First-principles data

β-gallium(III) oxide, Fe atom occupying a Ga lattice site paired with a S atom occupying an O lattice site (Fe_Ga–S_O), charge +2, spin 5/2, on the O site with 3 Ga at a mean 1.91 Å and the Ga site with 6 O at a mean 2.00 Å, about C1 symmetry, nucleus: Fe with 5 O at 1.94 to 2.10 Å and 1 S at 2.63 Å, part of the defect and with the most spin | r2SCAN on HSE06 geometries (remark: transition-metal guests' couplings missed their lab check; the orbital term is left out, and may be large) | ⁵⁷Fe isotropic HFC constant -15.0 MHz | iron-57 axial hyperfine constant (A∥ − A_iso)/2 -0.23 MHz
wurtzite GaN (space group P63mc), Fe on Ga's site next to Sc on Ga's site, charge +1, spin 2, about C1 symmetry, nucleus: Fe with 4 N at 1.87 to 1.94 Å, part of the defect and with the most spin | DD-PBE0 on HSE06 geometries (remark: transition-metal guests' couplings missed their lab check; the orbital term is left out, and may be large) | ⁵⁷Fe isotropic HFC constant -13.5 MHz | iron-57 axial hyperfine constant (A∥ − A_iso)/2 2.33 MHz